Calculations on Mg3FeCr8O16 (space group Cm, #8) with PBE+U yield a unit cell dimension a of 10.35 angstrom, a b-axis length of 6.027 angstrom, a cell length c of 10.36 angstrom and a lattice angle β of the conventional cell of 108.8 degrees.